Computed values

RuPd intermetallic [P4/nmm, No. 129]
functional: r2SCAN meta-GGA
nearest neighbours (Ru–Ru): 2.56 Å
nearest neighbours (Pd–Pd): 2.71 Å

CrN [F-43m]
functional: r2SCAN meta-GGA
nearest neighbours (Cr–N): 1.90 Å

K2GaSb2 [Pnma]
functional: r2SCAN+rVV10
nearest neighbours (Ga–Sb): 2.57 Å
nearest neighbours (K–Sb): 3.46 Å

Ho₂Si₄CN₆ [P2₁/c, No. 14]
functional: r2SCAN meta-GGA
nearest neighbours (Si–N): 1.72 Å
nearest neighbours (Si–C): 1.86 Å
nearest neighbours (Ho–N): 2.31 Å

cesium dysprosium erbium selenide Cs₃DyEr₂Se₆ [C2/m, No. 12]
functional: r2SCAN+rVV10
nearest neighbours (Er–Se): 2.86 Å
nearest neighbours (Dy–Se): 2.87 Å
nearest neighbours (Cs–Se): 3.55 Å

Ag₅Bi intermetallic [Cmmm, No. 65]
functional: r2SCAN meta-GGA
nearest neighbours (Ag–Ag): 2.88 Å
nearest neighbours (Ag–Bi): 3.00 Å

potassium plutonium oxide K₂PuO₄ [I4/mmm, No. 139]
functional: r2SCAN+U
nearest neighbours (Pu–O): 1.88 Å
nearest neighbours (K–O): 2.71 Å

Ag3ZnIn2 [C2/c]
functional: r2SCAN meta-GGA
nearest neighbours (Ag–Zn): 2.67 Å
nearest neighbours (Zn–In): 2.84 Å

Ni2Sb3As [Pm]
functional: r2SCAN meta-GGA
nearest neighbours (Ni–As): 2.40 Å
nearest neighbours (Ni–Sb): 2.50 Å

Sr2IrSnN [P4/mmm]
functional: r2SCAN meta-GGA
nearest neighbours (Ir–N): 1.87 Å
nearest neighbours (Sr–N): 2.83 Å
nearest neighbours (Sr–Sn): 3.39 Å

Hg₃SnTe₂Cl₆ [C2/m, No. 12]
functional: r2SCAN+rVV10
nearest neighbours (Sn–Cl): 2.45 Å
nearest neighbours (Hg–Te): 2.70 Å

MgMnRh₁₄ intermetallic [P4/mmm, No. 123]
functional: r2SCAN meta-GGA
nearest neighbours (Rh–Rh): 2.67 Å
nearest neighbours (Mg–Rh): 2.69 Å
nearest neighbours (Mn–Rh): 2.69 Å

BaNiAtO6 [C2]
functional: r2SCAN+U
nearest neighbours (Ni–O): 1.87 Å
nearest neighbours (At–O): 1.97 Å
nearest neighbours (Ba–O): 2.68 Å

LiCd3PS6 [Cc]
functional: r2SCAN meta-GGA
nearest neighbours (P–S): 2.04 Å
nearest neighbours (Li–S): 2.42 Å
nearest neighbours (Cd–S): 2.48 Å

BaCa2Mg [P4mm]
functional: r2SCAN meta-GGA
nearest neighbours (Ca–Mg): 3.42 Å
nearest neighbours (Ba–Mg): 3.80 Å
nearest neighbours (Ca–Ca): 3.84 Å

BaSn₂IF₅ [Pmma, No. 51]
functional: r2SCAN meta-GGA
nearest neighbours (Sn–F): 2.08 Å
nearest neighbours (Ba–F): 2.67 Å
nearest neighbours (I–F): 3.61 Å

rubidium molybdenum fluoride Rb₂MoF₇ [Pmn2₁, No. 31]
functional: r2SCAN+U
nearest neighbours (Mo–F): 1.93 Å
nearest neighbours (Rb–F): 2.82 Å

HfZrZn2 [P4/mmm]
functional: r2SCAN meta-GGA
nearest neighbours (Hf–Zn): 2.86 Å
nearest neighbours (Zr–Zn): 2.86 Å

titanium copper phosphide TiCuP [Pnma, No. 62]
functional: r2SCAN meta-GGA
nearest neighbours (Cu–P): 2.34 Å
nearest neighbours (Ti–P): 2.52 Å

C₁₁H₇Cl₃N₂O [P-1, No. 2]
functional: r2SCAN+rVV10
nearest neighbours (H–N): 1.01 Å
nearest neighbours (C–H): 1.08 Å
nearest neighbours (C–N): 1.16 Å
nearest neighbours (C–O): 1.22 Å
nearest neighbours (C–C): 1.38 Å
nearest neighbours (C–Cl): 1.72 Å

Ca2PbOsO6 [R3]
functional: r2SCAN meta-GGA
nearest neighbours (Os–O): 1.89 Å
nearest neighbours (Ca–O): 2.28 Å
nearest neighbours (Pb–O): 2.30 Å

sodium lanthanum plutonium selenide Na₂LaPuSe₄ [P2/m, No. 10]
functional: r2SCAN+rVV10
nearest neighbours (Pu–Se): 2.93 Å
nearest neighbours (La–Se): 3.00 Å
nearest neighbours (Na–Se): 3.02 Å

C₂₄H₂₄I₂S₂Si₂ [P-1, No. 2]
functional: r2SCAN+rVV10
nearest neighbours (C–H): 1.08 Å
nearest neighbours (C–C): 1.36 Å
nearest neighbours (C–S): 1.74 Å
nearest neighbours (Si–C): 1.86 Å
nearest neighbours (C–I): 2.10 Å

ordered CuI₀.₅Br₀.₂₅Cl₀.₂₅ [I-42m, No. 121]
functional: r2SCAN meta-GGA
nearest neighbours (Cu–Cl): 2.36 Å
nearest neighbours (Cu–Br): 2.50 Å
nearest neighbours (Cu–I): 2.58 Å